First-principles data

[r2SCAN+rVV10] Ru(0001) + 1/4 ML O (hcp hollows, 2×2), band of the C-C stretch of CH bonded to two C and Pt (mixed with the bend of CH bonded to two C and Pt; the 2nd highest in wavenumber of 3 such; 2 modes per cell) at the reacting site after the step Pt(MeCp)Me3 → Pt(MeCp)Me2* + Me*, A_cell = 1.0 nm² (remark: such values missed their lab check in r2SCAN+rVV10; the product may have lower forms): harmonic wave number of the lowest-energy mode in the band = 1359 1/cm, harmonic frequency ω of the band's highest-frequency mode = 1367 1/cm
[r2SCAN+rVV10] hydroxylated α-cristobalite SiO₂(101) (single silanols, 4.9 OH/nm²), band of the antisymmetric C-H stretch of CH3 bonded to N (the higher in wavenumber of 2 such; 5 modes per cell) at the reacting site before the step O-Mo(NMe2)3* → O-MoH(NMe2)2* + MeN=CH2 (earlier: Mo(NMe2)4 binds at O-H and loses NMe2 as HNMe2), A_cell = 1.6 nm² (remark: such values missed their lab check in r2SCAN+rVV10): harmonic wave number of the lowest-energy mode in the band = 3088 1/cm, harmonic frequency ω of the band's highest-frequency mode = 3117 1/cm
[r2SCAN+rVV10] hydroxylated α-Al2O3(0001), with 15.3 bridging OH per nm², band of the Al-O stretch of OH bonded to two Al (the higher in wavenumber of 2 such; 3 modes per cell) at the reacting site after the step O-H* + Hf(MeCp)2Me(OMe) → O-Hf(MeCp)2(OMe)* + CH4, 1.4 nm² cell (remark: such values missed their lab check in r2SCAN+rVV10; the product may have lower forms): harmonic wave number of the lowest-energy mode in the band = 693 1/cm, harmonic frequency ω of the band's highest-frequency mode = 724 1/cm
[r2SCAN+rVV10] H-terminated Si(110) (apart from the reaction site), band of the antisymmetric deformation of CH3 bonded to Si (2 modes per cell) at the reacting site after the step SiH3CH3(g) → SiH3* + CH3* (at two bonded surface atoms (bare Si and bare Si)), A_cell = 1.3 nm² (remark: the product may have lower forms): harmonic wave number of the lowest-energy mode in the band = 1431 1/cm, harmonic frequency ω of the band's highest-frequency mode = 1436 1/cm
[r2SCAN+rVV10] bare Al(111), band of the C-H stretch of CH3 bonded to N (mixed with the antisymmetric C-H stretch of CH3 bonded to N; the higher in wavenumber of 2 such; 2 modes per cell) at the reacting site after the step SiMe3(NMe2) → SiMe3* + NMe2*, 1.1 nm² cell (remark: such values missed their lab check in r2SCAN+rVV10; the product may have lower forms): harmonic wave number of the lowest-energy mode in the band = 2963 1/cm, harmonic frequency ω of the band's highest-frequency mode = 2969 1/cm